Simulation summary

r²SCAN+rVV10 gives the etch step (*N)2(*NH)SiF + HF(g) → (*N)(*NH)SiF2 + *NH (HF breaking the Si-N back bond (to *N), with a neighbouring group of the surface as the proton's relay) on amorphous Si3N4 with 4.3 NH2 and 4.3 NH per nm² (at the Si that starts bonded to F at 1.61, N at 1.70, N at 1.78 and N at 1.82 Å, whose 1.82 Å bond breaks, 1.16 nm² cell) (remark: not checked against measurements; its edge-sharing tetrahedra may be unusually reactive; one patch of a glass that a learned potential made; one site of one small amorphous model; the surface is metastable, as it has a lower form) a product energy relative to the separated reactants of -2.20 eV. ωB97M-V//r²SCAN+rVV10 gives the reaction GeH4(g) → GeH3* + H* (dissociative adsorption; GeH3 goes to the Al adatom and H to the N rest atom) at an adatom and the nearest rest atom (bare Al and bare N) on clean AlN(000-1)-(2×2) surface with Al adatoms (periodic surface cell, 1.00 nm²) (remark: not checked against measurements; other bonds change too; the product isn't quite the equation's) a reaction energy from separated reactants to product of -2.13 eV. RPBE//rev-vdW-DF2 predicts that H elimination from adsorbed AlH(CH3)2 to adsorbed Al(CH3)2 on Al-terminated RuAl(100) carrying 2.5 EtCp/nm² (cell cross-section 1.61 nm^2) (remark: this method puts whole depositions too far uphill; the layer rearranges into a higher form than its reference, and a lower one may exist; an adsorbed state may be short-lived; the search may have missed a lower arrangement of the layer) has a reaction energy with each species adsorbed separately of 1.47 eV. r²SCAN+rVV10//rev-vdW-DF2 predicts that the reaction H2* + I* → HI* + H* on Si-terminated ZrSi2(021) (axes c < a < b) (remark: not checked against measurements) has a reaction energy with each species adsorbed separately of 1.05 eV. rev-vdW-DF2 on r²SCAN+rVV10 geometries gives the reaction Si-N + H2 → Si-H + H-N of one molecule with one Si-N bond in non-crystalline SiCN hydrogenated to 21 at.% H (cell formula Si46N32C26H28) (one site chosen for a low TS energy: bond length 1.87 Å, Si under attack bound to 3 N and 1 C, departing N bound to 3 Si at 108° and 133° from the bond) (remark: the same calculation in r2SCAN+rVV10 missed its lab check on reaction energies; the glass is a bond-switching model; this glass's gap and easiest reactions may be those of defects) a reaction energy relative to the gas-phase molecule and the pristine glass (negative = exothermic) of -0.26 eV. optB88-vdW//rev-vdW-DF2 gives the reaction Ti(CH2)(CH3)* → Ti(CH3)* + CH2* on Si/Ti-terminated C54-TiSi2(131) (axes a < b < c) (remark: this method puts whole depositions too far uphill) a reaction energy with each species adsorbed separately of 0.39 eV. r²SCAN+rVV10//rev-vdW-DF2 gives Hf(NH3)F3* → Hf(NH3)F2* + F* on Hf/N-terminated HfN(100) (remark: this method puts whole depositions too far uphill) a reaction energy with each species adsorbed separately of -0.02 eV. rev-vdW-DF2 predicts that the reaction H2* → 2 H* on Ir(111) precovered with 2.5 (Cp) per nm² (1.61 nm² cell) (remark: not checked against measurements) has a reaction energy with each species adsorbed separately of -0.82 eV.